{"compound": "Bi2O3", "space_group": "I2_13, cubic", "method": "HSE06", "magnetic moment [Bohr magnetons per atom]": 0.00}
{"compound": "LiP3", "space_group": "P3_112, trigonal", "method": "r²SCAN+rVV10", "magnetic moment [Bohr magnetons per atom]": 0.00}
{"compound": "TiRu2OsAl2", "space_group": "Pmma, orthorhombic", "method": "r2SCAN", "magnetic moment [Bohr magnetons per atom]": 0.00}
{"compound": "HoPaO4", "space_group": "I41/amd", "method": "HSE06", "remark": "4f moments left out", "magnetic moment [Bohr magnetons per atom]": 0.00}
{"compound": "TaPd2", "space_group": "Cmcm, orthorhombic", "method": "r2SCAN", "remark": "the magnetic order is undecided", "magnetic moment [Bohr magnetons per atom]": 0.13}
{"compound": "Y2AlVO6", "space_group": "P2_1/c, monoclinic", "method": "r2SCAN", "magnetic moment [Bohr magnetons per atom]": 0.00}
{"compound": "Zr7RhInSn", "space_group": "P4/mmm, tetragonal", "method": "PBEsol", "magnetic moment [Bohr magnetons per atom]": 0.00}
{"compound": "SrCu16Be7Ge8Te32", "space_group": "P-4, tetragonal", "method": "HSEsol", "magnetic moment [Bohr magnetons per atom]": 0.00}
{"compound": "Y2MgNi2", "space_group": "P4/mbm, tetragonal", "method": "PBEsol", "magnetic moment [Bohr magnetons per atom]": 0.00}
{"compound": "Hf4N5", "space_group": "I4/m, tetragonal", "method": "r2SCAN", "magnetic moment [Bohr magnetons per atom]": 0.00}
{"compound": "Pd3Te2Se6", "space_group": "R-3, rhombohedral", "method": "r2SCAN", "magnetic moment [Bohr magnetons per atom]": 0.00}
{"compound": "EuMgHg10Se4S8", "space_group": "P1", "method": "r²SCAN+rVV10", "remark": "the magnetic order is undecided", "magnetic moment [Bohr magnetons per atom]": 0.28}
{"compound": "LaCo2P4", "space_group": "I4/mmm, tetragonal", "method": "PBEsol", "magnetic moment [Bohr magnetons per atom]": 0.00}
{"compound": "B2O3", "space_group": "R-3, rhombohedral", "method": "r²SCAN+rVV10", "magnetic moment [Bohr magnetons per atom]": 0.00}
{"compound": "MgAl2GeN4", "space_group": "Pc, monoclinic", "method": "r2SCAN", "magnetic moment [Bohr magnetons per atom]": 0.00}
{"compound": "Mg", "space_group": "Fd-3m, cubic", "method": "PBEsol", "magnetic moment [Bohr magnetons per atom]": 0.00}